Calculations on the (110) surface of thorianite (thoria) (outermost layer half a plane of ThO2, subsurface ThO2, from the bulk band edges) with HSE06 hybrid DFT yield an ionisation energy of 6.16 eV.
With HSE06 hybrid DFT, we obtain for CaSO4·2H2O in C2/c a calculated monolayer band gap of 6.82 eV.
With r2SCAN+rVV10 with HSE06 band edges, we obtain for Se vacancy in MgCd2ZnSe4 in I-4 (in the growth that favours it most) (remark: further charges may be stable) a defect formation energy ΔH_D,q (q = +2, E_F = E_V) of -0.45 eV and a defect formation energy ΔH_D,q (q = 0, E_F = E_V) of 1.69 eV.
With r2SCAN meta-GGA, we obtain for the beta-yttrium trialuminide (10-11) surface (outermost layer half a plane of YAl, subsurface Y) an E_surf of 1.26 J/m^2.
With r2SCAN with HSE06 band edges, we obtain for Pm incorporated on the Mg sublattice (Pm_Mg) in α-magnesium pyrovanadate (atomic position 4e: 0.31, 0.11, 0.18) (remark: further charges may be stable) a number of unpaired non-4f electrons (q = +1) of 0.00 and a number of unpaired non-4f electrons (q = 0) of 1.
With r2SCAN meta-GGA, we obtain for the TiVN2 (100) surface in P4/mmm, #123 (outermost layer half a plane of VN, subsurface TiN) an outward displacement of the outermost V atoms relative to the slab centre of -0.33 Å and an outward displacement of the outermost N atoms relative to the slab centre of -0.14 Å.
Calculations on UOICl in R3m with HSE06 hybrid DFT yield a calculated monolayer band gap of 1.96 eV.
With r2SCAN+rVV10 with HSE06 band edges, we obtain for an interstitial H atom (H_i) in BiGeTe3 in P-31m, #162 (growth conditions most conducive to defect formation) a defect formation energy ΔH_D,q (q = +1, E_F = E_V) of 1.32 eV and a defect formation energy ΔH_D,q (q = -1, E_F = E_V) of 1.96 eV.
Calculations on O incorporated on the P sublattice (O_P) in SrCa4P8 in C2/m, #12 (8j site at (0.22, 0.35, 0.73), most favorable growth conditions for the defect) with r2SCAN with HSE06 band edges yield a midgap formation energy of 1.37 eV.
Calculations on a self-trapped hole in calcium indate (CaIn2O4) in Fd-3m, #227 with r2SCAN meta-GGA yield a self-trapping energy of 0.28 eV, a level position above the VBM of 1.11 eV and a strain energy of the distorted lattice of 0.83 eV.
With r2SCAN meta-GGA, we obtain for As_i diffusion in α-quartz germania (q=-1) a migration energy along at least the [0 0 1] direction of 1.55 eV and a three-dimensional diffusion barrier (upper limit) of 1.80 eV.
With r2SCAN meta-GGA, we obtain for the (001) surface of uranium oxyselenide (UOSe) in P4/nmm, #129 (outermost layer Se, subsurface U) a work function Φ of 5.60 eV.